Crystal & Symmetry & System & Method & Remark & Result & measured \\
\hline
monoclinic sodium aluminum gallium telluride Na2AlGaTe4 & Pc, monoclinic & using the Cu2AlGaTe4 cell parameters & PBEsol & - & calculated direct gap E_g,dir 1.116 eV & - \\
orthorhombic cesium gold arsenide Cs2AuAs & Cmcm, orthorhombic & - & DD-r2SCANH & - & calculated direct gap E_g,dir 1.889 eV & - \\
cubic lanthanum silver antimonide La3Ag3Sb4 & I-43d, cubic & using the La3Au3Sb4 cell parameters & GW (G₀W₀@HSE06) & - & calculated direct gap E_g,dir 1.048 eV & - \\
rhombohedral BaGe2O6Zn & R-3, rhombohedral & - & PBEsol+D3(BJ)+U & - & calculated direct gap E_g,dir 3.558 eV & - \\
orthorhombic lithium tantalum niobium oxide Li2TaNbO6 & Imm2, orthorhombic & - & PBEsol & - & calculated direct gap E_g,dir 2.521 eV & - \\
orthorhombic Ag2AsBiCs4 & Amm2, orthorhombic & - & CAM-B3LYP & - & calculated direct gap E_g,dir 3.743 eV & - \\
orthorhombic zinc metatitanate & Pnma, orthorhombic & - & HSE06 & - & calculated direct gap E_g,dir 3.885 eV; modulus of rigidity (Hill average) 107.2 GPa; E_Hill 276.1 GPa; polycrystalline Poisson's ratio ν (Hill average) 0.288; speed of sound (longitudinal, polycrystalline) 8.152 km/s; speed of sound (shear waves, polycrystal) 4.446 km/s & ZnTiO3 (R-3): band gap = 3.1 eV \\
trigonal Ga2In2PSb3 & P3m1, trigonal & 2 GPa & r2SCAN0 & doubtful & calculated direct gap E_g,dir 0.542 eV & - \\
rhombohedral Al4As4SZn & R3m, rhombohedral & ε_biax = -1.2% in the (0001) plane & r2SCAN & - & calculated direct gap E_g,dir 1.916 eV & - \\
monoclinic Bi6SeSn3Te11 & Cm, monoclinic & - & HSE06 & - & calculated direct gap E_g,dir 0.883 eV & - \\
rhombohedral BaNbO6ScSr & R3, rhombohedral & - & HSE06 & - & calculated direct gap E_g,dir 4.462 eV & - \\
monoclinic MgPbSeTe & P2/m, monoclinic & - & SOGGA & doubtful: the gap is so narrow that the bands may be crossed or inverted & calculated direct gap E_g,dir 0.260 eV & - \\
cubic Rb3SbTe4 & I-43m, cubic & - & HSE06 & - & calculated direct gap E_g,dir 1.523 eV; C11 19.86 GPa; C12 4.22 GPa; C44 -0.74 GPa & - \\
trigonal uranium bismuth oxide UBi2O6 & P-3m1, trigonal & ε_biax = +3% in the (0001) plane, all other strains zero & HSE06 & - & calculated direct gap E_g,dir 3.301 eV; directionally averaged hole effective mass (harmonic mean) 2.077 m₀ & - \\
tetragonal C6Si5Sn & P-4m2, tetragonal & - & HLE17 & - & calculated direct gap E_g,dir 1.937 eV & - \\
rhombohedral Sc2SeTe2 & R-3m, rhombohedral & - & LDA & doubtful: the gap is so narrow that the bands may be crossed or inverted & calculated direct gap E_g,dir 0.883 eV & - \\